DFT results

optB88-vdW//rev-vdW-DF2 run on reaction of adsorbed Al(CH3)2 with adsorbed MoF5 to form adsorbed Al(CH3)2F and MoF4 on Mo(110) (remark: the same calculation in rev-vdW-DF2 missed its lab check; only an estimate, as no saddle converged; the top lies below the separated reactants or products) finished: activation barrier from the separately adsorbed reactants = -0.06 eV